- cubic Sc2Sn2O7 [Fd-3m, no. 227]: GGA-PBEsol formation energy -2.52 eV per atom
- CO2 [Fm-3m]: rVV10 formation energy 2.10 eV per atom
- MgTaNi2 [P4/mmm]: HSE06 formation energy -0.18 eV per atom
- Na6H2ClF3 [Cm]: r²SCAN formation energy -1.87 eV per atom